With PBE, we obtain for TiSiO4 (titanium orthosilicate) (P-3m1) a density of 1.882 g/cm³, a mean distance to the nearest neighbour of 1.697 Å, a lattice constant a of 5.466 Å, a lattice constant c of 9.543 Å and a mean distance from the Ti site to its 4 nearest neighbours of 1.792 Å. Calculations on barium calcium ruthenium oxide (BaCaRu2O6) (Imm2) with PBE yield a density of 6.307 g/cm³, a mean distance to the nearest neighbour of 2.101 Å, a lattice constant a of 5.638 Å, a lattice constant b of 7.882 Å, a lattice constant c of 5.634 Å and a mean distance from the Ca site to its 12 nearest neighbours of 2.813 Å. Calculations on copper magnesium selenide (CuMgSe2) (R3m) with r2SCAN yield a density of 4.403 g/cm³, a mean distance to the nearest neighbour of 2.438 Å, a lattice constant a of 4.011 Å, a lattice constant c of 19.96 Å and a mean distance from the Mg site to its 4 nearest neighbours of 2.528 Å. With PBE, we obtain for SnCO4 (P4/nbm) a density of 6.120 g/cm³, a mean distance to the nearest neighbour of 1.559 Å, a lattice constant a of 5.118 Å, a lattice constant c of 4.033 Å and a mean distance from the Sn site to its 8 nearest neighbours of 2.243 Å. With PBE, we obtain for the Fe-Pt compound Fe4Pt (I4/mmm) a density of 10.95 g/cm³, a mean distance to the nearest neighbour of 2.509 Å, a lattice constant a of 2.902 Å, a lattice constant c of 15.07 Å and a mean distance from the Pt site to its 12 nearest neighbours of 2.733 Å. Calculations on the Mo-Al-Sn compound Mo6AlSn (Pm-3) with PBE yield a density of 9.326 g/cm³, a mean distance to the nearest neighbour of 2.548 Å, a lattice constant a of 5.046 Å and a mean distance from the Sn site to its 12 nearest neighbours of 2.836 Å. With PBE, we obtain for InN (P-6m2) a density of 7.876 g/cm³, a mean distance to the nearest neighbour of 2.391 Å, a lattice constant a of 3.262 Å, a lattice constant c of 2.947 Å and a shortest distance from In to another atom of 2.391 Å. In the lab, InN (wurtzite, P63mc) shows a density of 6.78 g/cm³. With PBEsol, we obtain for CuAgB2H8 (P3m1) a density of 3.114 g/cm³, a mean distance to the nearest neighbour of 1.346 Å, a lattice constant a of 4.055 Å, a lattice constant c of 7.533 Å and a mean distance from the Cu site to its 7 nearest neighbours of 1.990 Å. Calculations on TaAs2 (tantalum diarsenide) (I4/mmm) with PBE+D3(BJ) yield a density of 11.23 g/cm³, a mean distance to the nearest neighbour of 2.764 Å, a lattice constant a of 3.397 Å, a lattice constant c of 8.473 Å and a mean distance from the Ta site to its 8 nearest neighbours of 2.770 Å. Measurements on TaAs2 (NbAs2 type, C2/m) find a density of 10.34 g/cm³ (X-ray density, X-ray diffraction). Calculations on hcp iron (P63/mmc) with LDA yield a density of 9.689 g/cm³, a mean distance to the nearest neighbour of 2.358 Å, a lattice constant a of 2.409 Å, a lattice constant c of 3.808 Å and a shortest distance from Fe to another atom of 2.358 Å. In experiments on Fe (bc cubic, Im-3m), the density is 7.86 g/cm³ (293 K). Calculations on indium gallium nitride (In3GaN4) (Pm-3m) with PBE yield a density of 7.885 g/cm³, a mean distance to the nearest neighbour of 2.313 Å, a lattice constant a of 4.626 Å and a mean distance from the Ga site to its 6 nearest neighbours of 2.313 Å. Calculations on Heusler Co2MnSi with LDA yield a density of 7.964 g/cm³, a mean distance to the nearest neighbour of 2.387 Å, a lattice constant a of 5.513 Å and a mean distance from the Mn site to its 8 nearest neighbours of 2.387 Å. When it is measured, a = 5.654 Å. With r²SCAN+rVV10, we obtain for lead magnesium selenide (PbMgSe2) (P-6m2) a density of 4.874 g/cm³, a mean distance to the nearest neighbour of 2.648 Å, a lattice constant a of 4.230 Å, a lattice constant c of 17.12 Å and a mean distance from the Mg site to its 3 nearest neighbours of 2.466 Å. Calculations on yttrium scandium indium nitride (YSc2InN4) (I4/mmm) with PBEsol yield a density of 5.882 g/cm³ and a mean distance to the nearest neighbour of 2.299 Å. With r2SCAN, we obtain for strontium titanium tin oxide (Sr2TiSnO6) (P4/mmm) a density of 5.714 g/cm³, a mean distance to the nearest neighbour of 2.138 Å, a lattice constant a of 5.638 Å, a lattice constant c of 4.002 Å and a mean distance from the Sr site to its 12 nearest neighbours of 2.823 Å. Calculations on BiMnO3 (bismuth manganite) (P4mm) with PBE yield a density of 8.229 g/cm³, a mean distance to the nearest neighbour of 2.038 Å, a lattice constant a of 3.894 Å, a lattice constant c of 4.151 Å and a mean distance from the Mn site to its 5 nearest neighbours of 1.961 Å. In the lab, BiMnO3 (perovskite) shows a density of 8.43 g/cm³ (from unit-cell volume).